First-principles data

Q: What does transition-state theory with Eckart tunneling on PW6B95-D3(BJ)//ωB97X-D3(BJ) give for the gas-phase reaction Mo(cyclo[CH2CHCHCHCHCHCH])(CO)2 + SiH3OH → MoH(cyclo[CH2CHCHCHCHCHCH])(OSiH3)(CO)2 (second reactant: a molecular model of a lone silanol, in its smallest model; surface modeled: silica) (remark: not checked against measurements)?
A: The log10(k∞/cm³ molecule⁻¹ s⁻¹) at 100 °C is -16.2, the log10(k∞/cm³ molecule⁻¹ s⁻¹) at 200 °C is -16.0, the log10(k∞/cm³ molecule⁻¹ s⁻¹) at 300 °C is -15.8 and the log10(k∞/cm³ molecule⁻¹ s⁻¹) at 400 °C is -15.7.

Q: What does transition-state theory with Eckart tunneling on ωB97M-V//ωB97X-D3(BJ) give for the addition channel of the gas-phase MoOF4 + BCl3 reaction leading to Mo(BCl2O)ClF4 (remark: not checked against measurements; may be far slower at low pressure)?
A: The log10(k∞/cm³ molecule⁻¹ s⁻¹) at 100 °C is -24.1, the log10(k∞/cm³ molecule⁻¹ s⁻¹) at 200 °C is -22.1, the log10(k∞/cm³ molecule⁻¹ s⁻¹) at 300 °C is -20.8 and the log10(k∞/cm³ molecule⁻¹ s⁻¹) at 400 °C is -19.8.

Q: What does transition-state theory with Eckart tunneling on PBE0-D3(BJ)//ωB97X-D3(BJ) give for the gas-phase reaction Si(OCH3)3(CH2CH2CH3) + C6H5OH → Si(OCH3)2(OC6H5)(CH2CH2CH3) + CH3OH (second reactant: a molecular model of a phenolic hydroxyl; surface modeled: an oxidised carbon mask, or a resist) (remark: not checked against measurements)?
A: The log10(k∞/cm³ molecule⁻¹ s⁻¹) at 100 °C is -28.7, the log10(k∞/cm³ molecule⁻¹ s⁻¹) at 200 °C is -26.2, the log10(k∞/cm³ molecule⁻¹ s⁻¹) at 300 °C is -24.5 and the log10(k∞/cm³ molecule⁻¹ s⁻¹) at 400 °C is -23.4.

Task: estimate the transition-state theory with Eckart tunneling on PW6B95-D3(BJ)//ωB97X-D3(BJ) result for the gas-phase ligand exchange VOCl3 + Si2H6 → VH(O)Cl2 + SiH3SiH2Cl (remark: not checked against measurements).
Answer: log10(k∞/cm³ molecule⁻¹ s⁻¹) at 100 °C -27.2, log10(k∞/cm³ molecule⁻¹ s⁻¹) at 200 °C -24.5, log10(k∞/cm³ molecule⁻¹ s⁻¹) at 300 °C -22.7 and log10(k∞/cm³ molecule⁻¹ s⁻¹) at 400 °C -21.4

Task: estimate the transition-state theory with Eckart tunneling on ωB97M-V//ωB97X-D3(BJ) result for the gas-phase reaction Si(CH3)3(N(CH3)2) + cyclo[OSiH2OSiH2OSiH2] → Si(CH3)3(OSiH2OSiH2OSiH2N(CH3)2) (second reactant: a molecular model of a siloxane ring of three Si; surface modeled: silica) (remark: not checked against measurements).
Answer: log10(k∞/cm³ molecule⁻¹ s⁻¹) at 100 °C -30.0, log10(k∞/cm³ molecule⁻¹ s⁻¹) at 200 °C -27.2, log10(k∞/cm³ molecule⁻¹ s⁻¹) at 300 °C -25.3 and log10(k∞/cm³ molecule⁻¹ s⁻¹) at 400 °C -23.9

Q: What does transition-state theory with Eckart tunneling on PW6B95-D3(BJ)//ωB97X-D3(BJ) give for the gas-phase reaction Si(CH3)3(OCH3) + SiF(OSiH3)3 → SiF(CH3)3 + Si(OCH3)(OSiH3)3 (second reactant: a molecular model of a fluoride; surface modeled: silica) (remark: not checked against measurements)?
A: The log10(k∞/cm³ molecule⁻¹ s⁻¹) at 100 °C is -29.7, the log10(k∞/cm³ molecule⁻¹ s⁻¹) at 200 °C is -27.0, the log10(k∞/cm³ molecule⁻¹ s⁻¹) at 300 °C is -25.2 and the log10(k∞/cm³ molecule⁻¹ s⁻¹) at 400 °C is -24.0.

Task: estimate the transition-state theory with Eckart tunneling on PBE0-D3(BJ)//ωB97X-D3(BJ) result for the gas-phase reaction CH3C(O)OH + SiF(OSiH3)3 → HF + Si(OSiH3)3(OC(O)(CH3)) (second reactant: a molecular model of a fluoride; surface modeled: silica) (remark: not checked against measurements).
Answer: log10(k∞/cm³ molecule⁻¹ s⁻¹) at 100 °C -23.1, log10(k∞/cm³ molecule⁻¹ s⁻¹) at 200 °C -21.6, log10(k∞/cm³ molecule⁻¹ s⁻¹) at 300 °C -20.6 and log10(k∞/cm³ molecule⁻¹ s⁻¹) at 400 °C -19.8

Q: What does transition-state theory with Eckart tunneling on r2SCAN-D4//ωB97X-D3(BJ) give for the abstraction reaction ReCl5 + H → ReCl4 + HCl in the gas phase (remark: not checked against measurements; strong spin-orbit coupling is left out)?
A: The log10(k∞/cm³ molecule⁻¹ s⁻¹) at 100 °C is -10.4, the log10(k∞/cm³ molecule⁻¹ s⁻¹) at 200 °C is -10.3, the log10(k∞/cm³ molecule⁻¹ s⁻¹) at 300 °C is -10.2 and the log10(k∞/cm³ molecule⁻¹ s⁻¹) at 400 °C is -10.2.

Q: What does transition-state theory with Eckart tunneling on PW6B95-D3(BJ)//ωB97X-D3(BJ) give for the gas-phase oxidative addition Mo(CH2CHCH2)Cp(CO) + HCl → MoH(CH2CHCH2)CpCl(CO) (remark: the same calculation in ωB97M-V missed its lab check on rates; part of the path wasn't followed, so the barrier may be higher; overstated, as the saddle lies below the reactants; may be far slower at low pressure)?
A: The log10(k∞/cm³ molecule⁻¹ s⁻¹) at 100 °C is -9.4, the log10(k∞/cm³ molecule⁻¹ s⁻¹) at 200 °C is -9.4, the log10(k∞/cm³ molecule⁻¹ s⁻¹) at 300 °C is -9.5 and the log10(k∞/cm³ molecule⁻¹ s⁻¹) at 400 °C is -9.8.

Q: What does transition-state theory with Eckart tunneling on PW6B95-D3(BJ)//ωB97X-D3(BJ) give for the abstraction reaction RhCl(CO)2 + SiH3 → Rh(CO)2 + SiH3Cl in the gas phase (remark: not checked against measurements; in ωB97M-V at 300 °C it's limited by collisions, so only an upper bound; overstated, as the saddle lies below the reactants)?
A: The log10(k∞/cm³ molecule⁻¹ s⁻¹) at 100 °C is -9.4, the log10(k∞/cm³ molecule⁻¹ s⁻¹) at 200 °C is -9.3, the log10(k∞/cm³ molecule⁻¹ s⁻¹) at 300 °C is -9.3 and the log10(k∞/cm³ molecule⁻¹ s⁻¹) at 400 °C is -9.2.

Q: What does transition-state theory with Eckart tunneling on PBE0-D3(BJ)//ωB97X-D3(BJ) give for the gas-phase silylation Ti(N(CH3)2)3Cp + Si2H6 → Ti(N(CH3)2)2(SiH3)Cp + SiH3N(CH3)2 (remark: not checked against measurements)?
A: The log10(k∞/cm³ molecule⁻¹ s⁻¹) at 100 °C is -34.7, the log10(k∞/cm³ molecule⁻¹ s⁻¹) at 200 °C is -31.2, the log10(k∞/cm³ molecule⁻¹ s⁻¹) at 300 °C is -28.8 and the log10(k∞/cm³ molecule⁻¹ s⁻¹) at 400 °C is -27.1.

Q: What does transition-state theory with Eckart tunneling on ωB97M-V//ωB97X-D3(BJ) give for the gas-phase abstraction WF6 + SiH3 → WF5 + SiH3F (remark: not checked against measurements; strong spin-orbit coupling is left out)?
A: The log10(k∞/cm³ molecule⁻¹ s⁻¹) at 100 °C is -16.8, the log10(k∞/cm³ molecule⁻¹ s⁻¹) at 200 °C is -15.9, the log10(k∞/cm³ molecule⁻¹ s⁻¹) at 300 °C is -15.3 and the log10(k∞/cm³ molecule⁻¹ s⁻¹) at 400 °C is -14.8.

Q: What does transition-state theory with Eckart tunneling on ωB97M-V//ωB97X-D3(BJ) give for the gas-phase reaction Hf(CH3)2Cp2 + cyclo[CH2SiH2CH2SiH2] → Hf(CH2SiH2CH2SiH2(cyclo[CHCHCHCHCH]))(CH3)2Cp (second reactant: a molecular model of a carbosilane ring of two Si; surface modeled: a low-k organosilicate) (remark: not checked against measurements; another of the model's groups binds in the highest saddle, which may lie too low; part of the path wasn't followed, so the barrier may be higher)?
A: The log10(k∞/cm³ molecule⁻¹ s⁻¹) at 100 °C is -45.9, the log10(k∞/cm³ molecule⁻¹ s⁻¹) at 200 °C is -39.6, the log10(k∞/cm³ molecule⁻¹ s⁻¹) at 300 °C is -35.4 and the log10(k∞/cm³ molecule⁻¹ s⁻¹) at 400 °C is -32.5.

Task: estimate the transition-state theory with Eckart tunneling on CCSD(T)//ωB97X-D3(BJ) result for the gas-phase ligand-exchange reaction SiH3N(CH3)2 + SiH2I2 → SiH3I + SiH2IN(CH3)2 (remark: not checked against measurements; its basis overbinds saddles with such heavy atoms, so the barrier is probably too low).
Answer: log10(k∞/cm³ molecule⁻¹ s⁻¹) at 100 °C -23.0, log10(k∞/cm³ molecule⁻¹ s⁻¹) at 200 °C -21.5, log10(k∞/cm³ molecule⁻¹ s⁻¹) at 300 °C -20.5 and log10(k∞/cm³ molecule⁻¹ s⁻¹) at 400 °C -19.8

Q: What does transition-state theory with Eckart tunneling on r2SCAN-D4//ωB97X-D3(BJ) give for the gas-phase protolysis Ni(CH2CHCH2)Cp + CH3OH → Ni(CH2CHCH2)(CH3O) + CpH (remark: the same calculation in ωB97M-V missed its lab check on rates)?
A: The log10(k∞/cm³ molecule⁻¹ s⁻¹) at 100 °C is -26.9, the log10(k∞/cm³ molecule⁻¹ s⁻¹) at 200 °C is -23.0, the log10(k∞/cm³ molecule⁻¹ s⁻¹) at 300 °C is -20.9 and the log10(k∞/cm³ molecule⁻¹ s⁻¹) at 400 °C is -19.8.

Task: estimate the transition-state theory with Eckart tunneling on PW6B95-D3(BJ)//ωB97X-D3(BJ) result for the gas-phase oxidative addition of H2O to RhCl(CO) to form RhH(OH)Cl(CO) (remark: the same calculation in ωB97M-V missed its lab check on rates; needs a change of spin, so may be far slower; may be far slower at low pressure).
Answer: log10 k_HPL (singlet pathway, T = 100 °C, k in cm³/molecule/s) -20.2, log10 k_HPL (singlet pathway, T = 200 °C, k in cm³/molecule/s) -18.6, log10 k_HPL (singlet pathway, T = 300 °C, k in cm³/molecule/s) -17.5 and log10 k_HPL (singlet pathway, T = 400 °C, k in cm³/molecule/s) -16.7

Task: estimate the transition-state theory with Eckart tunneling on ωB97M-V//ωB97X-D3(BJ) result for the gas-phase oxidative addition of H2 to PtCl2(CO)2 to form PtH2Cl2(CO)2 (remark: this method missed its lab check on rates; may be far slower at low pressure).
Answer: log10(k∞/cm³ molecule⁻¹ s⁻¹) at 100 °C -28.6, log10(k∞/cm³ molecule⁻¹ s⁻¹) at 200 °C -25.0, log10(k∞/cm³ molecule⁻¹ s⁻¹) at 300 °C -22.7 and log10(k∞/cm³ molecule⁻¹ s⁻¹) at 400 °C -21.0

Q: What does transition-state theory with Eckart tunneling on PBE0-D3(BJ)//ωB97X-D3(BJ) give for the gas-phase ligand-exchange reaction MoO2Br2 + SiH2Cl2 → MoO2BrCl + SiH2BrCl (remark: not checked against measurements)?
A: The log10(k∞/cm³ molecule⁻¹ s⁻¹) at 100 °C is -29.1, the log10(k∞/cm³ molecule⁻¹ s⁻¹) at 200 °C is -26.1, the log10(k∞/cm³ molecule⁻¹ s⁻¹) at 300 °C is -24.2 and the log10(k∞/cm³ molecule⁻¹ s⁻¹) at 400 °C is -22.8.

Q: What does transition-state theory with Eckart tunneling on ωB97M-V//ωB97X-D3(BJ) give for the gas-phase reaction MoO2Br2 + Si(OCH3)(OSiH3)3 → MoO(OSi(OSiH3)3)(CH3O)Br2 (second reactant: a molecular model of a methoxy group; surface modeled: silica) (remark: not checked against measurements; part of the path wasn't followed, so the barrier may be higher)?
A: The log10(k∞/cm³ molecule⁻¹ s⁻¹) at 100 °C is -24.1, the log10(k∞/cm³ molecule⁻¹ s⁻¹) at 200 °C is -22.7, the log10(k∞/cm³ molecule⁻¹ s⁻¹) at 300 °C is -21.8 and the log10(k∞/cm³ molecule⁻¹ s⁻¹) at 400 °C is -21.2.

Task: estimate the transition-state theory with Eckart tunneling on PW6B95-D3(BJ)//ωB97X-D3(BJ) result for the gas-phase silylation SnCl2 + SiH4 → Sn(SiH3)Cl + HCl (remark: not checked against measurements).
Answer: log10(k∞/cm³ molecule⁻¹ s⁻¹) at 100 °C -31.6, log10(k∞/cm³ molecule⁻¹ s⁻¹) at 200 °C -27.5, log10(k∞/cm³ molecule⁻¹ s⁻¹) at 300 °C -24.8 and log10(k∞/cm³ molecule⁻¹ s⁻¹) at 400 °C -22.9

Task: estimate the transition-state theory with Eckart tunneling on r2SCAN-D4//ωB97X-D3(BJ) result for the gas-phase ligand-exchange reaction Rh(CH2CHCH2)3 + Al(CH3)2Cl → Rh(CH2CHCH2)2Cl + Al(CH2CHCH2)(CH3)2 (remark: not checked against measurements; in ωB97M-V at 300 °C it's limited by the products' separation, so only an upper bound).
Answer: log10(k∞/cm³ molecule⁻¹ s⁻¹) at 100 °C -23.5, log10(k∞/cm³ molecule⁻¹ s⁻¹) at 200 °C -20.2, log10(k∞/cm³ molecule⁻¹ s⁻¹) at 300 °C -18.2 and log10(k∞/cm³ molecule⁻¹ s⁻¹) at 400 °C -17.5

Task: estimate the transition-state theory with Eckart tunneling on ωB97M-V//ωB97X-D3(BJ) result for the addition channel of the gas-phase RuO4 + H2 reaction leading to RuO2(OH)2 (remark: not checked against measurements; may be far slower at low pressure).
Answer: log10(k∞/cm³ molecule⁻¹ s⁻¹) at 100 °C -19.4, log10(k∞/cm³ molecule⁻¹ s⁻¹) at 200 °C -17.8, log10(k∞/cm³ molecule⁻¹ s⁻¹) at 300 °C -16.7 and log10(k∞/cm³ molecule⁻¹ s⁻¹) at 400 °C -15.9

Task: estimate the transition-state theory with Eckart tunneling on ωB97M-V//ωB97X-D3(BJ) (ωB97X-V for some structures) result for the gas-phase reaction MoOF4 + SiH3NHSiH3 → MoO(N(SiH3)2)F3 + HF (second reactant: a molecular model of an imide bridge; surface modeled: silicon nitride) (remark: not checked against measurements).
Answer: log10(k∞/cm³ molecule⁻¹ s⁻¹) at 100 °C -21.7, log10(k∞/cm³ molecule⁻¹ s⁻¹) at 200 °C -20.4, log10(k∞/cm³ molecule⁻¹ s⁻¹) at 300 °C -19.4 and log10(k∞/cm³ molecule⁻¹ s⁻¹) at 400 °C -18.8

Task: estimate the transition-state theory with Eckart tunneling on ωB97M-V//ωB97X-D3(BJ) result for the gas-phase protolysis Rh(acac)(cod) + HCOOH → Rh(HCOO)(cod) + Hacac (Hacac: acetylacetone (enol), acac: acetylacetonate, cod: 1,5-cyclooctadiene) (remark: this method missed its lab check on rates; overstated, as the saddle lies below the reactants).
Answer: log10(k∞/cm³ molecule⁻¹ s⁻¹) at 100 °C -14.2, log10(k∞/cm³ molecule⁻¹ s⁻¹) at 200 °C -13.9, log10(k∞/cm³ molecule⁻¹ s⁻¹) at 300 °C -14.0 and log10(k∞/cm³ molecule⁻¹ s⁻¹) at 400 °C -14.1

Q: What does transition-state theory with Eckart tunneling on PW6B95-D3(BJ)//ωB97X-D3(BJ) give for the gas-phase silylation reaction TiBr4 + Si2H6 → Ti(SiH3)Br3 + SiH3Br (remark: not checked against measurements)?
A: The log10(k∞/cm³ molecule⁻¹ s⁻¹) at 100 °C is -34.0, the log10(k∞/cm³ molecule⁻¹ s⁻¹) at 200 °C is -29.8, the log10(k∞/cm³ molecule⁻¹ s⁻¹) at 300 °C is -27.1 and the log10(k∞/cm³ molecule⁻¹ s⁻¹) at 400 °C is -25.1.

Task: estimate the transition-state theory with Eckart tunneling on PBE0-D3(BJ)//ωB97X-D3(BJ) result for the gas-phase silylation Pt(MeCp)(CH3)3 + SiH4 → Pt(SiH3)(CH3)3 + MeCpH (MeCpH: 1-methylcyclopentadiene) (remark: not checked against measurements).
Answer: log10(k∞/cm³ molecule⁻¹ s⁻¹) at 100 °C -30.9, log10(k∞/cm³ molecule⁻¹ s⁻¹) at 200 °C -27.4, log10(k∞/cm³ molecule⁻¹ s⁻¹) at 300 °C -25.0 and log10(k∞/cm³ molecule⁻¹ s⁻¹) at 400 °C -23.3

Q: What does transition-state theory with Eckart tunneling on ωB97M-V//ωB97X-D3(BJ) give for the oxidative addition step Rh(acac)(CO) (g) + SiH2Cl2 (g) → Rh(SiH2Cl)(acac)Cl(CO) (g) (acac: acetylacetonate) (remark: this method missed its lab check on rates; in ωB97M-V at 300 °C it's limited by collisions, so only an upper bound; overstated, as the saddle lies below the reactants; may be far slower at low pressure)?
A: The log10(k∞/cm³ molecule⁻¹ s⁻¹) at 100 °C is -9.6, the log10(k∞/cm³ molecule⁻¹ s⁻¹) at 200 °C is -9.5, the log10(k∞/cm³ molecule⁻¹ s⁻¹) at 300 °C is -9.5 and the log10(k∞/cm³ molecule⁻¹ s⁻¹) at 400 °C is -9.8.

Task: estimate the transition-state theory with Eckart tunneling on CCSD(T)//ωB97X-D3(BJ) result for the insertion HfF4(g) + SiH2(g) → Hf(SiH2F)F3(g) (remark: the same calculation in ωB97M-V missed its lab check on rates; in ωB97M-V at 300 °C it's limited by collisions, so only an upper bound; overstated, as the saddle lies below the reactants; may be far slower at low pressure; its basis overbinds saddles with such heavy atoms, so the barrier is probably too low).
Answer: log10(k∞/cm³ molecule⁻¹ s⁻¹) at 100 °C -9.4, log10(k∞/cm³ molecule⁻¹ s⁻¹) at 200 °C -9.3, log10(k∞/cm³ molecule⁻¹ s⁻¹) at 300 °C -9.3 and log10(k∞/cm³ molecule⁻¹ s⁻¹) at 400 °C -9.2

Task: estimate the transition-state theory with Eckart tunneling on ωB97M-V//ωB97X-D3(BJ) result for the gas-phase protolysis GeH4 + HI → GeH3I + H2 (remark: this method missed its lab check on rates).
Answer: log10(k∞/cm³ molecule⁻¹ s⁻¹) at 100 °C -35.3, log10(k∞/cm³ molecule⁻¹ s⁻¹) at 200 °C -30.3, log10(k∞/cm³ molecule⁻¹ s⁻¹) at 300 °C -27.0 and log10(k∞/cm³ molecule⁻¹ s⁻¹) at 400 °C -24.6

Q: What does transition-state theory with Eckart tunneling on r2SCAN-D4//ωB97X-D3(BJ) give for the gas-phase ligand-exchange reaction TaF5 + Si2H6 → TaHF4 + SiH3SiH2F (remark: not checked against measurements)?
A: The log10(k∞/cm³ molecule⁻¹ s⁻¹) at 100 °C is -23.9, the log10(k∞/cm³ molecule⁻¹ s⁻¹) at 200 °C is -21.9, the log10(k∞/cm³ molecule⁻¹ s⁻¹) at 300 °C is -20.5 and the log10(k∞/cm³ molecule⁻¹ s⁻¹) at 400 °C is -19.5.

Task: estimate the transition-state theory with Eckart tunneling on r2SCAN-D4//ωB97X-D3(BJ) result for the gas-phase silylation reaction MoF5 + Si2H6 → Mo(SiH3)F4 + SiH3F (remark: not checked against measurements; part of the path wasn't followed, so the barrier may be higher).
Answer: log10(k∞/cm³ molecule⁻¹ s⁻¹) at 100 °C -19.2, log10(k∞/cm³ molecule⁻¹ s⁻¹) at 200 °C -18.3, log10(k∞/cm³ molecule⁻¹ s⁻¹) at 300 °C -17.8 and log10(k∞/cm³ molecule⁻¹ s⁻¹) at 400 °C -17.3

Task: estimate the transition-state theory with Eckart tunneling on ωB97M-V//ωB97X-D3(BJ) result for the gas-phase silylation reaction IrH(CO)4 + SiH4 → Ir(SiH3)(CO)4 + H2 (remark: not checked against measurements).
Answer: log10(k∞/cm³ molecule⁻¹ s⁻¹) at 100 °C -47.1, log10(k∞/cm³ molecule⁻¹ s⁻¹) at 200 °C -40.0, log10(k∞/cm³ molecule⁻¹ s⁻¹) at 300 °C -35.3 and log10(k∞/cm³ molecule⁻¹ s⁻¹) at 400 °C -31.9